Zr2Zn (I4/mmm) | GGA-PBE | density of states N(E) averaged over approximately EF ± 0.2 eV: 1.091 states/eV per atom | mean carrier speed at the Fermi energy: 3.155 10⁵ m/s
elemental silicon-II, neutral vacancy (V_Si), 32-atom supercell | GGA-PBEsol | average outward movement of the atoms coordinating the defect site: 0.034 Å | largest atomic shift in the host crystal: 0.113 Å
InGaS2 (P63mc), sheet, 2 layers | HSE06@PBE (remark: doubtful) | EA: 4.54 eV
PtCu4, (001) film, about 13 Å thick ({110} on the underlying cubic axes), with Au for the outermost Cu | GGA-PBE | mean nearest-neighbour distance: 2.619 Å | distance between the outermost atomic planes: 12.41 Å | nearest-neighbor distance between a substituted site and the rest of the film: 2.698 Å
Al₃NO₃ (R-3m), C at the N position (C_N), 1-in-4 replacement | revTPSS | highest spin moment of any atom: 0.366 μ_B
2H-molybdenum(IV) telluride, 2D sheet, N = 2 layers | rev-vdW-DF2 | conduction-band effective mass: 0.55 m_e
Al₈In₂P₅Sb₅ (Cm) | revPBE (remark: doubtful: it includes the strain energy of another functional's geometry) | formation energy: -0.30 eV atom⁻¹
BaSrScNbO6 (P4/nmm) | revPBE (remark: doubtful: it includes the strain energy of another functional's geometry) | formation energy referenced to the P4/mmm phases of Ba₂ScNbO₆ and Sr₂ScNbO₆: 3.605 meV per atom